compound & symmetry & case & theory & remark & result \\
\hline
Ca$_2$Pd$_3$Ge & #166 & (0001) top surface, current along [11-20], single crystal with fully diffuse surfaces & r2SCAN + a Boltzmann size-effect model & not checked against measurements; its bulk resistivity comes from a calculation that missed its lab check & square-wire resistivity at 295 K (5 nm wide) 67.0 μΩ cm; square-wire resistivity at 295 K (10 nm wide) 42.7 μΩ cm; square-wire resistivity at 295 K (20 nm wide) 30.0 μΩ cm \\
H interstitial (H_i) near the interface, m-HfO$_2$(001) on a-SiO$_2$ & - & 0.5 Å into the amorphous SiO2 from interface 1, bonded to 1 O at charge +1, bonded to 2 Hf at charge -1, Fermi level at the VBM of monoclinic HfO2, against H2 molecules & HSE06 & one site in one model; not checked against measurements & formation energy (charge +1) -3.78 eV \\
layered hexagonal Ga$_{0.75}$Sc$_{0.25}$N doped with 12.5 cat% Lu, held flat & - & stress-free, one quasi-random Ga30Sc12Lu6N48 cell & LDA & not checked against measurements & lattice constant a 3.459 Å; lattice constant c 4.536 Å \\
two-atom system of uncharged C and I in free space & - & lowest electronic state found, spin-unrestricted & scalar-relativistic LDA & unlike r2SCAN's & net number of unpaired spins (0.8 Å apart) 1; net number of unpaired spins (1 Å apart) 1 \\
CH$_3$NH* → CH$_2$NH* + H* on Ir(111) & - & - & harmonic transition-state theory on rev-vdW-DF2 & this method missed its lab check on barriers & log10 of the forward rate constant in s⁻¹ (200 °C) 7.9; log10 of the forward rate constant in s⁻¹ (300 °C) 8.8; log10 of the forward rate constant in s⁻¹ (400 °C) 9.4; log10 of the backward rate constant in s⁻¹ (300 °C, per site at unit coverages) 5.5 \\
indium zinc oxide (amorphous, 1 In per 2 Zn) & - & O vacancy (charge +1; the missing O was bonded to 2 In and 1 Zn; nearest metals Zn at 1.7 Å, In at 2.1 Å, In at 2.1 Å, Zn at 2.9 Å and Zn at 3.2 Å) & r2SCAN & not checked against measurements; a learned potential made the glass; this form is never the stable one in HSE06 & standard deviation of the whole ESR pattern from In, Ga and H hyperfine splittings 69.7 mT; standard deviation of the whole ESR pattern from In, Ga and H hyperfine splittings (without the nucleus that adds most) 13.0 mT; participation ratio of the spin (as a share of a cell of about 160 atoms) 0.095 \\
amorphous multicomponent oxide with In, Ga and Zn cations in a mole ratio of 2:1:2 & - & O atom (bonded to 2 In and 1 Zn; 3.79 Å from the defect) at interstitial H (charge -1; as H on metal; nearest metals Zn at 1.8 Å, In at 1.9 Å, Zn at 2.4 Å, In at 3.3 Å and Zn at 3.4 Å) & LAK on r2SCAN geometries & such values missed their lab check; a learned potential made the glass; usually not the lowest form at this charge & quadrupole coupling C_Q of ¹⁷O -2.86 MHz \\
electron-induced heterolysis Sn(OH)$_3$ → Sn(OH)$_2$⁺ + OH⁻ in the gas phase & - & - & ωB97M-V//ωB97X-D3(BJ) & not checked against measurements & thermochemical threshold energy at 0 K 9.53 eV \\
gas-phase reaction cyclo[C(CH2CH3)CH2CH2CH2CH] → cyclo[C(CH2)CH2CH2CH2CH] + CH3 & - & - & a collision-limit estimate on PBE0-D3(BJ) with Lindemann falloff & not checked against measurements & log10 of an upper bound on the rate constant in s⁻¹ (300 °C, in 100 Pa of N2) -8.7 \\
gas-phase fragmentation of the LaCl$_3$(C$_2$H$_4$)⁻ anion to Cl⁻ and neutral LaCl$_2$(C$_2$H$_4$) & - & - & ωB97M-V//ωB97X-D3(BJ) & not checked against measurements & dissociation energy at 0 K 3.00 eV \\
8-formula-unit SrTiO$_3$ perovskite supercell with 4 Ba substituted for Sr & - & one quasi-random cell, (001) film clamped to the lattice of LaNiO3, space group P42mc, pseudocubic axes a ≤ b, single domain at 0 K and fixed strain & PBEsol & the same calculation in r2SCAN+rVV10 missed its lab check; functionals give different forms of the perovskite cell; for one orientation of the dopants; the cell is polar, so this may be a frozen ferroelectric's response; omits the quantum motion that keeps real SrTiO3 non-polar & mean static permittivity 37.0; static permittivity normal to the film 18.6; static permittivity along a 46.3; static permittivity along b 46.3; static permittivity along c 18.6 \\
gas-phase dissociative ionization e⁻ + MoCl5(NMe3) → MoCl5 + NMe3⁺ + 2 e⁻ & - & - & ωB97M-V//ωB97X-D3(BJ) & not checked against measurements & thermochemical threshold energy at 0 K 8.62 eV \\